First-principles data

When a free-standing (101) film of 8 cation layers cut from polar orthorhombic (Pca21) HfO2 (polar axis c, with 1 × (O replaced by 2 Cl) on each face per 36 Å² cell) is calculated with r2SCAN+rVV10 (remark: not checked against measurements; it may have no barrier to the lower form; only metastable), the average Bader charge on the cations of cation plane 1, counting from the surface with positive polarization charge is 2.57 e, the average Bader charge on the cations of cation plane 2, counting from the surface with positive polarization charge is 2.63 e, the average Bader charge on the cations of cation plane 3, counting from the surface with positive polarization charge is 2.66 e, the average Bader charge on the cations of cation plane 4, counting from the surface with positive polarization charge is 2.66 e, the average Bader charge on the cations of cation plane 5, counting from the surface with positive polarization charge is 2.66 e and the average Bader charge on the cations of cation plane 6, counting from the surface with positive polarization charge is 2.67 e.

When a free-standing (0001) film of 6 cation layers cut from wurtzite (P63mc) ZnO (2×2 cell, with 4 × (NH2⁻ added on the positive face and H⁺ added on the negative face) per 36 Å² cell) is calculated with r2SCAN+rVV10 (remark: not checked against measurements), the average Bader charge on the cations of cation plane 1, counting from the surface with positive polarization charge is 1.18 e, the average Bader charge on the cations of cation plane 2, counting from the surface with positive polarization charge is 1.25 e, the average Bader charge on the cations of cation plane 3, counting from the surface with positive polarization charge is 1.27 e, the average Bader charge on the cations of cation plane 4, counting from the surface with positive polarization charge is 1.27 e, the average Bader charge on the cations of cation plane 5, counting from the surface with positive polarization charge is 1.27 e and the average Bader charge on the cations of cation plane 6, counting from the surface with positive polarization charge is 0.97 e.

When a vacuum-separated Hf0.5Zr0.5O2 (100) slab containing 6 cation planes and constructed from the antipolar orthorhombic structure (space group Pbca) (10.0 x 5.2 x 5.1 Å reference cell for hkl, interleaved Hf and Zr planes, top and bottom surfaces each with 3 H2O adsorbed per 27 Å² cell) is calculated with r2SCAN+rVV10 (remark: not checked against measurements), the ⟨q_Bader⟩ of cations in cation layer 1 (surface layer = 1, average of both faces) is 2.68 e, the ⟨q_Bader⟩ of cations in cation layer 2 (surface layer = 1, average of both faces) is 2.67 e and the ⟨q_Bader⟩ of cations in cation layer 3 (surface layer = 1, average of both faces) is 2.67 e.

When a free-standing (110) film of 6 cation layers cut from rutile (P42/mnm) GeO2 (2×1 cell, bare) is calculated with r2SCAN+rVV10 (remark: not checked against measurements), the ⟨q_Bader⟩ of cations in cation layer 1 (surface layer = 1, average of both faces) is 2.51 e, the ⟨q_Bader⟩ of cations in cation layer 2 (surface layer = 1, average of both faces) is 2.59 e and the ⟨q_Bader⟩ of cations in cation layer 3 (surface layer = 1, average of both faces) is 2.59 e.

When a free-standing (110) film of 12 cation layers cut from anatase (I41/amd) TiO2 (with 3 H2O taken up on each face per 25 Å² cell) is calculated with r2SCAN+rVV10 (remark: not checked against measurements; some molecules are loosely bound and turn easily; sensitive to the arrangement of H), the avg. cation Bader charge, cation layer no. 1 from higher-vacuum-level surface is 2.35 e, the avg. cation Bader charge, cation layer no. 2 from higher-vacuum-level surface is 2.34 e, the avg. cation Bader charge, cation layer no. 3 from higher-vacuum-level surface is 2.36 e, the avg. cation Bader charge, cation layer no. 4 from higher-vacuum-level surface is 2.36 e, the avg. cation Bader charge, cation layer no. 5 from higher-vacuum-level surface is 2.36 e and the avg. cation Bader charge, cation layer no. 6 from higher-vacuum-level surface is 2.36 e.